Computed values

lanthanum scandium aluminum oxide La$_{2}$ScAlO$_{6}$ in P2$_{1}$/c, oxygen vacancy, 4e (0.19, 0.01, 0.26) | DD-RSH-CAM | (+2/+1) level relative to the valence band maximum: 3.92 eV | (+2/+1) level's depth below the conduction band minimum: 3.01 eV | (+1/0) level relative to the valence band maximum: 4.82 eV | donor ionization energy (+1/0): 2.12 eV | acceptor ionization energy (0/−1): 6.51 eV | (0/−1) level's depth below the conduction band minimum: 0.42 eV